Computed values

| crystal | space group | case | theory | result |
|---|---|---|---|---|
| CdBe7S5Se3 | P3m1, #156 | +1.5% biaxial strain parallel to (0001), zero out-of-plane strain | SevenNet-0 (machine-learned potential) | strain energy per atom 3.715 meV/atom; avg. in-plane stress (+ = tension) 2.290 GPa |
| rutile tin dioxide | - | uniaxial strain ∥ [100]: +1.2% | PET-OMat-S+D3(BJ) (machine-learned potential) | strain energy per atom 0.392 meV/atom; uniaxial normal stress (compression negative) 1.229 GPa |
| BaZnTe2O7 | Ama2, #40 | -3% biaxial strain parallel to (001), zero out-of-plane strain | MACE-MPA-0 (machine-learned potential) | strain energy per atom 16.14 meV/atom; avg. in-plane stress (+ = tension) -6.213 GPa |
| KNa4CuO2Se | P4/mmm, #123 | [001] axis strained by +3%, remaining dimensions unchanged | r²SCAN | strain energy per atom 4.874 meV/atom; uniaxial normal stress (compression negative) 2.371 GPa |
| Ag2In2SeS3 | C2, #5 | +1.5% biaxial strain parallel to (001), zero out-of-plane strain | LDA | strain energy per atom 4.623 meV/atom; avg. in-plane stress (+ = tension) 1.985 GPa |
| half-Heusler TaFeSb | F-43m, #216 | (111) biaxial strain, ε = +2.4% | PBEsol | strain energy per atom 18.03 meV/atom; avg. in-plane stress (+ = tension) 6.955 GPa |
| InAlP2 | I-42d | +1.5% biaxial strain in the (001) plane | rVV10 | strain energy per atom 3.289 meV/atom; avg. in-plane stress (+ = tension) 1.464 GPa |
| ZrSi2C3 | Imm2 | -3.6% biaxial strain in the (100) plane, other dimensions held | r²SCAN | strain energy per atom 53.59 meV/atom; avg. in-plane stress (+ = tension) -21.02 GPa |
| Ge5Si3 | Cm, #8 | (010) biaxial strain, ε = -2% | PET-OMat-S (machine-learned potential) | strain energy per atom 9.252 meV/atom; avg. in-plane stress (+ = tension) -3.337 GPa |
| BaAuIn3 | I4mm, #107 | (110) biaxial strain, ε = -1% | PET-MAD-S 1.6 (machine-learned potential) | strain energy per atom 1.540 meV/atom; avg. in-plane stress (+ = tension) -0.878 GPa |
| TaNb2Cr2Mo | Cmmm, #65 | (010) biaxial strain, ε = +2.4% | CHGNet 0.3.0 (machine-learned potential) | strain energy per atom 12.11 meV/atom; avg. in-plane stress (+ = tension) 4.853 GPa |
| Hf2PtSe3STe2 | Cm, #8 | (001) biaxial strain, ε = +2% | rVV10 | strain energy per atom 6.777 meV/atom; avg. in-plane stress (+ = tension) 2.042 GPa |
| LiScNiSi | F-43m, #216 | +2.4% biaxial strain parallel to (001), zero out-of-plane strain | PET-OMat-S (machine-learned potential) | strain energy per atom 12.11 meV/atom; avg. in-plane stress (+ = tension) 5.731 GPa |
| potassium calcium bromide (KCaBr3) | Cmcm, #63 | (001) biaxial strain, ε = -1.5% | PBEsol | strain energy per atom 1.629 meV/atom; avg. in-plane stress (+ = tension) -0.571 GPa |
| GeGa2O4 | Ama2, #40 | (010) biaxial strain, ε = +2% | PBEsol | strain energy per atom 4.828 meV/atom; avg. in-plane stress (+ = tension) 2.635 GPa |
| CaIn2O4 | Cmcm | +1.5% biaxial strain in the (100) plane | r2SCAN+D4 | strain energy per atom 5.770 meV/atom; avg. in-plane stress (+ = tension) 4.824 GPa |
| ScIn2AlN4 | R3m, #160 | (0001) biaxial strain, ε = +1% | PBEsol | strain energy per atom 2.939 meV/atom; avg. in-plane stress (+ = tension) 4.460 GPa |
| chalcopyrite magnesium silicon nitride | - | (001) biaxial strain, ε = +1% | PET-OMAD-S (machine-learned potential) | strain energy per atom 1.097 meV/atom; avg. in-plane stress (+ = tension) 1.579 GPa |
| silver nitrate (AgNO3) | R-3c, #167 | under +3% shear between [0001] and [11-20] | PET-OMat-S+D3(BJ) (machine-learned potential) | strain energy per atom 0.409 meV/atom; shear component of the stress tensor 0.322 GPa |
| AgHg2BSe4 | I-4, #82 | (001) biaxial strain, ε = -0.8% | r²SCAN | strain energy per atom 0.572 meV/atom; avg. in-plane stress (+ = tension) -0.480 GPa |
| PtNi4 | I4/m, #87 | [110] axis strained by -4.5%, remaining dimensions unchanged | MEAM (force field) | strain energy per atom 25.27 meV/atom; uniaxial normal stress (compression negative) -16.23 GPa |
| InAl3P3Sb | Pmm2, #25 | (001) biaxial strain, ε = -1.5% | r2SCAN-L | strain energy per atom 3.962 meV/atom; avg. in-plane stress (+ = tension) -1.751 GPa |
| InAl2N3 | Imm2, #44 | (010) biaxial strain, ε = -0.5% | r²SCAN | strain energy per atom 0.814 meV/atom; avg. in-plane stress (+ = tension) -1.966 GPa |
| tetragonal SiS2 | I-42d | +3.38% shear strain between [110] and [001] | r²SCAN | strain energy per atom 2.896 meV/atom; shear component of the stress tensor 1.229 GPa |